First-principles data

OH/H-terminated AlN(10-10) (one OH on each top-layer Al, one H on each top-layer N), surface O atom (bonded to Al, and to W of the adsorbate; level with the adsorbate-free surface's top heavy atom) beside the adsorbed product of the step O-H* + WF6 → O-WF5* + HF, θ = 1.08 nm⁻²
functional: r2SCAN on r2SCAN+rVV10 geometries
remark: the surface is metastable, as it has a lower form; the product may have lower forms
Bader charge of O (ground state): -1.21 e
Bader charge of O (with the core hole, counting its charge): -0.75 e